Calculated properties

A neutral As vacancy in As2Te5 in C2/m (35-atom cell, As-rich) was studied in rVV10, where its energy of formation equals 0.8 eV. Neutral Al on the La site in tetragonal Al$_{4}$InZn$_{3}$La$_{2}$ in P$\bar{4}$m2, #115 (30-atom cell, from the pure elements) was studied in HSE06 (remark: doubtful: it includes the strain energy of another functional's geometry), where its energy of formation equals 3.5 eV. Within LDA, a neutral Nb interstitial in trigonal NbTaMgBa$_{3}$O$_{9}$ in P3m1, #156 (30-atom cell, from the pure elements) (remark: doubtful: it includes the strain energy of another functional's geometry) is found to have an energy of formation of 6.2 eV. Within SevenNet-l3i5 (machine-learned potential), the neutral Zn vacancy in hexagonal ordered Mg$_{0.5}$Zn$_{0.5}$O in P6$_{3}$mc, #186 (32-atom cell, from the pure elements) is found to have an energy of formation of 5.5 eV.